DFT results

r2SCAN+rVV10 run on a 5-atom Ru cluster on Ag(111), lowest flat-lying form (remark: the program warned about an electronic state) finished: shortest Ru-Ru distance within the cluster = 2.34 Å, shortest distance to a surface Ag atom = 2.68 Å, net Bader charge on the cluster = 0.15 e, net Hirshfeld spin moment on the cluster = 1.1 μB, adhesion energy against the free cluster frozen in this shape (positive if bound) = 8.24 eV
r2SCAN+rVV10 run on Ru_6 supported on α-cristobalite SiO2(101) with Si-CH3 groups at a coverage of 4.9 nm⁻², most stable three-dimensional or standing geometry finished: shortest Ru-Ru distance within the cluster = 2.39 Å, shortest distance to a surface H atom = 1.87 Å, net Bader charge on the cluster = 0.14 e, net Hirshfeld spin moment on the cluster = 7.8 μB, adhesion energy against the free cluster frozen in this shape (positive if bound) = 1.95 eV
r2SCAN+rVV10 run on a 6-atom Ru cluster on bare rutile TiO2(110), lowest heaped or upright form (remark: depends on the slab's thickness) finished: shortest Ru-Ru distance within the cluster = 2.25 Å, shortest distance to a surface O atom = 2.10 Å, net Bader charge on the cluster = 1.09 e, net Hirshfeld spin moment on the cluster = 1.8 μB, adhesion energy against the free cluster frozen in this shape (positive if bound) = 7.55 eV
r2SCAN+rVV10 run on Ru_6 on TiN(111) whose next N layer is fully replaced by O, most stable of the structures adsorbed flat (remark: an idealized termination) finished: shortest Ru-Ru distance within the cluster = 2.21 Å, shortest distance to a surface O atom = 1.96 Å, net Bader charge on the cluster = 1.97 e, net Hirshfeld spin moment on the cluster = 0.8 μB, adhesion energy against the free cluster frozen in this shape (positive if bound) = 5.59 eV
r2SCAN+rVV10 run on 2-atom ruthenium cluster supported on β-Si3N4(10-10) bearing 4.5 NH2 and 4.5 NH per square nanometre, most stable three-dimensional or standing geometry (remark: may include a change of the surface itself) finished: shortest Ru-Ru distance within the cluster = 2.16 Å, shortest distance to a surface N atom = 2.15 Å, net Bader charge on the cluster = -0.11 e, net Hirshfeld spin moment on the cluster = 3.9 μB, adhesion energy against the free cluster frozen in this shape (positive if bound) = 2.36 eV
r2SCAN+rVV10 run on a 2-atom Ru cluster on monolayer MoS2, lowest heaped or upright form finished: shortest Ru-Ru distance within the cluster = 2.29 Å, shortest distance to a surface S atom = 2.26 Å, net Bader charge on the cluster = 0.50 e, net Hirshfeld spin moment on the cluster = 4.9 μB, adhesion energy against the free cluster frozen in this shape (positive if bound) = 1.83 eV
r2SCAN+rVV10 run on IrO2(110)-supported Ru_3 cluster (bare support), most stable three-dimensional or standing geometry (remark: the thin slab distorts) finished: shortest Ru-Ru distance within the cluster = 2.30 Å, shortest distance to a surface O atom = 1.93 Å, net Bader charge on the cluster = 1.25 e, net Hirshfeld spin moment on the cluster = 2.5 μB, adhesion energy against the free cluster frozen in this shape (positive if bound) = 7.56 eV
r2SCAN+rVV10 run on cluster of 4 Ru atoms on Mo(110), most stable of the structures adsorbed flat finished: shortest Ru-Ru distance within the cluster = 2.83 Å, shortest distance to a surface Mo atom = 2.35 Å, net Bader charge on the cluster = -2.18 e, net Hirshfeld spin moment on the cluster = 0.0 μB, adhesion energy against the free cluster frozen in this shape (positive if bound) = 20.80 eV
PBEsol run on supported Ru_4 cluster on θ-TaN(0001) terminated by a complete NH layer at the next N positions, most stable three-dimensional or standing geometry (remark: an idealized termination) finished: shortest Ru-Ru distance within the cluster = 2.22 Å, shortest distance to a surface N atom = 2.01 Å, net Bader charge on the cluster = 0.65 e, net Hirshfeld spin moment on the cluster = 3.6 μB, adhesion energy against the free cluster frozen in this shape (positive if bound) = 4.23 eV
r2SCAN+rVV10 run on GaN(10-10)-supported Ru_6 cluster (bare support), most stable of the structures adsorbed flat (remark: the flat form isn't level) finished: shortest Ru-Ru distance within the cluster = 2.21 Å, shortest distance to a surface N atom = 1.96 Å, net Bader charge on the cluster = 0.58 e, net Hirshfeld spin moment on the cluster = 1.8 μB, adhesion energy against the free cluster frozen in this shape (positive if bound) = 11.70 eV
PBEsol run on cluster of 5 Ru atoms on Rh(111), most stable three-dimensional or standing geometry finished: shortest Ru-Ru distance within the cluster = 2.38 Å, shortest distance to a surface Rh atom = 2.47 Å, net Bader charge on the cluster = 0.57 e, net Hirshfeld spin moment on the cluster = 1.0 μB, adhesion energy against the free cluster frozen in this shape (positive if bound) = 12.25 eV
r2SCAN+rVV10 run on cluster of 5 Ru atoms on Cu(100), most stable of the structures adsorbed flat finished: shortest Ru-Ru distance within the cluster = 2.36 Å, shortest distance to a surface Cu atom = 2.52 Å, net Bader charge on the cluster = -0.24 e, net Hirshfeld spin moment on the cluster = 2.8 μB, adhesion energy against the free cluster frozen in this shape (positive if bound) = 12.69 eV
r2SCAN+rVV10 run on cluster of 4 Ru atoms on a 1L h-BN sheet, most stable three-dimensional or standing geometry finished: shortest Ru-Ru distance within the cluster = 2.26 Å, shortest distance to a surface N atom = 2.21 Å, net Bader charge on the cluster = 0.31 e, net Hirshfeld spin moment on the cluster = 3.9 μB, adhesion energy against the free cluster frozen in this shape (positive if bound) = 2.08 eV
r2SCAN+rVV10 run on a 4-atom Ru cluster on bare ZrN(100), lowest heaped or upright form finished: shortest Ru-Ru distance within the cluster = 2.43 Å, shortest distance to a surface N atom = 1.99 Å, net Bader charge on the cluster = -1.72 e, net Hirshfeld spin moment on the cluster = 3.5 μB, adhesion energy against the free cluster frozen in this shape (positive if bound) = 10.91 eV
r2SCAN+rVV10 run on cluster of 6 Ru atoms on Pt(111), most stable three-dimensional or standing geometry (remark: the program warned about an electronic state; its magnetic state differs between methods) finished: shortest Ru-Ru distance within the cluster = 2.41 Å, shortest distance to a surface Pt atom = 2.53 Å, net Bader charge on the cluster = 1.39 e, net Hirshfeld spin moment on the cluster = 9.8 μB, adhesion energy against the free cluster frozen in this shape (positive if bound) = 14.54 eV
r2SCAN+rVV10 run on Ru5 adsorbed on single-layer 1T-PtSe2, most stable of the structures adsorbed flat (remark: the flat form isn't level) finished: shortest Ru-Ru distance within the cluster = 2.29 Å, shortest distance to a surface Se atom = 2.32 Å, net Bader charge on the cluster = 0.79 e, net Hirshfeld spin moment on the cluster = 0.3 μB, adhesion energy against the free cluster frozen in this shape (positive if bound) = 6.13 eV
r2SCAN+rVV10 run on a 2-atom Ru cluster on Ir(111), lowest flat-lying form finished: shortest Ru-Ru distance within the cluster = 2.37 Å, shortest distance to a surface Ir atom = 2.44 Å, net Bader charge on the cluster = 0.45 e, net Hirshfeld spin moment on the cluster = 3.0 μB, adhesion energy against the free cluster frozen in this shape (positive if bound) = 7.55 eV
r2SCAN+rVV10 run on a 5-atom Ru cluster on graphene, lowest heaped or upright form finished: shortest Ru-Ru distance within the cluster = 2.23 Å, shortest distance to a surface C atom = 2.19 Å, net Bader charge on the cluster = 0.75 e, net Hirshfeld spin moment on the cluster = 0.1 μB, adhesion energy against the free cluster frozen in this shape (positive if bound) = 2.87 eV
r2SCAN+rVV10 run on a 4-atom Ru cluster on monolayer 1T-SnS2, lowest heaped or upright form finished: shortest Ru-Ru distance within the cluster = 2.38 Å, shortest distance to a surface S atom = 2.12 Å, net Bader charge on the cluster = 0.92 e, net Hirshfeld spin moment on the cluster = 2.3 μB, adhesion energy against the free cluster frozen in this shape (positive if bound) = 9.74 eV
r2SCAN+rVV10 run on cluster of 4 Ru atoms on the bare monoclinic HfO2(-111) surface, most stable of the structures adsorbed flat finished: shortest Ru-Ru distance within the cluster = 2.28 Å, shortest distance to a surface O atom = 2.04 Å, net Bader charge on the cluster = 0.26 e, net Hirshfeld spin moment on the cluster = 5.8 μB, adhesion energy against the free cluster frozen in this shape (positive if bound) = 5.89 eV
r2SCAN+rVV10 run on MgO(100)-supported Ru_6 cluster (bare support), most stable of the structures adsorbed flat (remark: the flat form isn't level) finished: shortest Ru-Ru distance within the cluster = 2.23 Å, shortest distance to a surface O atom = 2.07 Å, net Bader charge on the cluster = -0.67 e, net Hirshfeld spin moment on the cluster = 1.6 μB, adhesion energy against the free cluster frozen in this shape (positive if bound) = 5.20 eV
r2SCAN+rVV10 run on cluster of 5 Ru atoms on Ta(110), most stable three-dimensional or standing geometry finished: shortest Ru-Ru distance within the cluster = 2.45 Å, shortest distance to a surface Ta atom = 2.45 Å, net Bader charge on the cluster = -2.85 e, net Hirshfeld spin moment on the cluster = 4.6 μB, adhesion energy against the free cluster frozen in this shape (positive if bound) = 18.43 eV
r2SCAN+rVV10 run on 5-atom Ru cluster on CH3-covered Si(111) with full coverage of one CH3 on each top-layer Si atom, most stable three-dimensional or standing geometry finished: shortest Ru-Ru distance within the cluster = 2.24 Å, shortest distance to a surface H atom = 1.94 Å, net Bader charge on the cluster = 0.13 e, net Hirshfeld spin moment on the cluster = 0.1 μB, adhesion energy against the free cluster frozen in this shape (positive if bound) = 1.55 eV
r2SCAN+rVV10 run on a 4-atom Ru cluster on monolayer WS2, lowest flat-lying form finished: shortest Ru-Ru distance within the cluster = 2.23 Å, shortest distance to a surface S atom = 2.13 Å, net Bader charge on the cluster = 0.78 e, net Hirshfeld spin moment on the cluster = 1.9 μB, adhesion energy against the free cluster frozen in this shape (positive if bound) = 5.02 eV
r2SCAN+rVV10 run on Ru_5 on bare CoSi2(111) terminated by a Si-Co-Si trilayer, most stable three-dimensional or standing geometry finished: shortest Ru-Ru distance within the cluster = 2.37 Å, shortest distance to a surface Si atom = 2.33 Å, net Bader charge on the cluster = -1.36 e, net Hirshfeld spin moment on the cluster = 3.9 μB, adhesion energy against the free cluster frozen in this shape (positive if bound) = 15.59 eV